First-principles data

Calculations on a wurtzite Al0.86B0.14N(0001) thin-film capacitor with its top and bottom Rh(111) electrodes shorted together (8 cation layers, ordered zigzag chains of the minority cation, mismatch taken up by straining the fcc Rh, abrupt interfaces, no domain walls) with PBEsol on r²SCAN+rVV10 geometries (remark: the same calculation in r2SCAN+rVV10 missed its lab check; includes any change in the interface's bonding) yield a Δφ_Bn on switching P from pointing toward the electrode to pointing away from it of 0.80 eV. Calculations on the recoil ejection of AlCl2 from the surface of non-crystalline Al2O3 with OH, rearranged, then with 5.4 chlorine per nm² replacing OH (1.11 nm² cell, 0 K, one simulation of a 23.68 eV kick along the outward normal to the whole AlCl2 unit, which is anchored by 2 Al-O bonds and whose Al sits 1.77 Å below the top atom) with r²SCAN molecular dynamics (remark: a learned potential made the glass) yield a restoring force on AlCl2 at 7.9 fs of 3.92 eV/Å, a restoring force on AlCl2 at 15.9 fs of 4.28 eV/Å, a restoring force on AlCl2 at 24.04 fs of 3.78 eV/Å, a restoring force on AlCl2 at 32.35 fs of 3.35 eV/Å, a restoring force on AlCl2 at 40.85 fs of 3.24 eV/Å and a restoring force on AlCl2 at 51.08 fs of 3.31 eV/Å. Calculations on an added O atom (bonded to 1 H at 0.96 Å and 1 Si at 1.67 Å with an angle of 114°; 0.1 Å into the amorphous SiO2 from the Si0.75Ge0.25/SiO2 interface at the channel's upper face) at an O vacancy with added H and OH (charge 0; 0.2 Å into the amorphous SiO2 from the Si0.75Ge0.25/SiO2 interface at the channel's upper face) in a stack of HfO2/SiO2 on strained Si0.75Ge0.25(001) lattice-matched in plane to Si with hybrid DFT (HSE06) (remark: one small model of the interface; the alloy is an ordered stand-in) yield a ground-state intrinsic atomic orbital charge q_IAO of O of -0.83 e. With PBEsol on HSE06 geometries, we obtain for Sn on Ga's site next to a vacancy of N in wurtzite GaN [P63mc] (charge +1, spin 1/2, about C1 symmetry, nucleus: Sn with 3 N at 2.10 to 2.13 Å, part of the defect, 3.04 Å from the atom with the most spin) (remark: the isotropic part lacks core polarization) an isotropic ¹¹⁹Sn hyperfine coupling constant A_iso of -1466 MHz and an axial component b of the tin-119 hyperfine tensor (A∥ = A_iso + 2b) of -92.2 MHz. Calculations on Al0.75Sc0.25N in the flat-layer P6_3/mmc-type hexagonal structure (planarity imposed), with Zn on 2.08% and Zr on 2.08% of cation sites (fully relaxed, single Al34Sc12ZrZnN48 SQS) with DFT-PBEsol (remark: not checked against measurements) yield an energy relative to the wurtzite phase of 74.7 meV per formula unit. Calculations on a Zn atom (bonded to 4 O; 3.50 Å from the defect) at an O vacancy (charge 0; the missing O was bonded to 1 In, 1 Ga and 2 Zn; nearest metals Zn at 1.6 Å, Zn at 1.7 Å, In at 2.2 Å, Ga at 2.4 Å and Zn at 2.8 Å) in amorphous oxide with a metal composition of In:Ga:Zn = 1:3:6 with DFT (r2SCAN) (remark: not checked against measurements; a learned potential made the glass; with the core hole its sign may differ) yield a Zn 1s BE shift (initial state only) vs. mean Zn BE of the defect-free film of -0.28 eV and a ΔE_B(Zn 1s, initial state) with respect to the same site in the defect-free cell of -0.01 eV. With r²SCAN+rVV10, we obtain for a complex of two neighboring Cl_Se defects, one in each Se plane, in free-standing single-layer 2H-WSe2 (remark: a lower bound, as the guest's own compounds aren't counted; not checked against measurements) a neutral-state formation energy, W-rich, relative to Cl2 gas for Cl of -0.03 eV and a neutral-state formation energy, Se-rich, relative to Cl2 gas for Cl of 1.59 eV. Calculations on CH3C(CH2)N* → CH2C(CH2)N* + H*, Al/Cu-terminated η2-CuAl(001), axes b < c < a with r²SCAN+rVV10//rev-vdW-DF2 (remark: the same calculation in rev-vdW-DF2 missed its lab check; the barrier may be too low, as DFT didn't follow the whole path) yield an E_TS − E_IS, with the adsorbed reactant as initial state of 1.20 eV. With binary-encounter-Bethe (BEB) theory on G0W0 levels//ωB97X-D3(BJ), we obtain for gaseous GaMeEt (name: ethyl(methyl)gallium) (remark: this method missed its lab check) a peak value of the total electron ionisation cross-section Q_ion of 13.1 Å². With r²SCAN ΔSCF, we obtain for the Be_Si–O_i center in 4H-carborundum [P6_3mc] (4H polytype, charge -2, on the Si site with 4 C at 1.89 to 1.90 Å, atom: O with 1 C at 1.43 Å, 1 Be at 1.53 Å and 1 Si at 1.82 Å, part of the defect) (remark: such values missed their lab check) a ΔE_B(O 1s) relative to O_C (q = +2) of -4.05 eV, an initial-state contribution to the O 1s core-level shift relative to substitutional O on the C site in charge state +2 of -4.76 eV and a final-state contribution to the O 1s core-level shift relative to O on the C site in charge state +2 of 0.71 eV. Calculations on a V_Sb center in zincblende gallium(III) antimonide [F-43m] (N↑ − N↓ equivalent to 1 μB at q = 0 and 0 μB at q = -1) with DD-r²SCAN (remark: one charge is never the lowest (negative U); the same atoms are lower as another defect; one vibration describes it poorly; from an extrapolated curve; such barriers missed their lab check, and real ones can be far lower) yield an E_b (Marcus), electron capture, q = 0 of 0.00 eV, a classical activation energy for hole capture at charge -1, from the CC diagram of 0.01 eV and a hole capture barrier from Marcus theory (initial charge state -1) of 0.00 eV. Calculations on Cr at the (11-24)[1-100] symmetric tilt grain boundary in hcp Ru (most stable interstitial site, one solute atom per 0.65 nm²) with DFT (r2SCAN) (remark: this method missed its lab check) yield an energy change on moving the solute from a substitutional site in bulk Ru to the segregation site of 0.12 eV. Calculations on V_O + N near the interface of a-Al2O3 on a-InGaZnO4 (2.5 angstroms inside the InGaZnO4 (amorphous) from interface 2) with TASK (remark: one site in one model; the glass itself may hold the carrier; the defect moves or rebonds away from this site; an unsure charge correction; the same calculation in HSE06 missed its lab check) yield a +5/+4 CTL referenced to the VBM of amorphous InGaZnO4 of 0.65 eV. Calculations on an H atom (neighbours Ga at 1.55 Å (which has 3 O), Ga at 1.92 Å (4 O); nearest O at 2.23 and 2.52 Å) at interstitial H (charge -1; as H on metal; nearest metals Ga at 1.6 Å, Ga at 1.9 Å, Zn at 3.1 Å, In at 3.1 Å and Ga at 3.4 Å) in amorphous In-Ga-Zn oxide (In:Ga:Zn = 2:1:2) with HSE06 on r²SCAN geometries (remark: such values missed their lab check, which had only other elements; a learned potential made the glass; usually not the lowest form at this charge; includes a lasting rearrangement of the glass) yield a ²H quadrupole coupling C_Q (eQV_zz/h) of 0.084 MHz and an electric field gradient asymmetry parameter of 0.26. With LAK on r²SCAN geometries, we obtain for a Ga atom (bonded to 4 O; 2.89 Å from the defect) at interstitial H (charge +1; as a hydroxyl; nearest metals Zn at 2.3 Å, Ga at 2.6 Å, In at 2.6 Å, In at 2.7 Å and Ga at 2.9 Å) in amorphous In-Ga-Zn oxide (In:Ga:Zn = 2:3:1) (remark: such values missed their lab check; a learned potential made the glass; the sign means little, as η is near 1) a ⁷¹Ga quadrupole coupling constant (C_Q) of 18.0 MHz. Calculations on the reaction Al-O + H2 → Al-H + H-O of one molecule with one Al-O bond in a-Zr2Al2O7 (3 typical bonds, averaged) with r²SCAN on r²SCAN+rVV10 geometries (remark: the same calculation in r2SCAN+rVV10 missed its lab check on reaction energies; a learned potential made the glass; the search is unsure in glasses with a metal; many such bonds gave no path; at some sites the attacked bond doesn't fully break) yield a ΔE_rxn (vs. free molecule + empty glass, negative = favourable) of 1.45 eV.